Calculated properties

crystal	symmetry	functional	remark	result
TiAuCuZn	F-43m, #216	WC	-	density of states within about 0.2 eV of the Fermi level 0.457 states/eV per atom; mean Fermi velocity 3.914 10⁵ m/s
In4N3As	Pmm2, #25	GFN1-xTB (tight binding)	without LO-TO splitting	highest zone-center phonon frequency 434 cm-1
YAlSe3	R3m, #160	HSE06+D3	-	volume 24.8 Å³/atom
PtSbTe	Pmn21, #31	MACE-MPA-0 (machine-learned potential)	-	volume 25.3 Å³/atom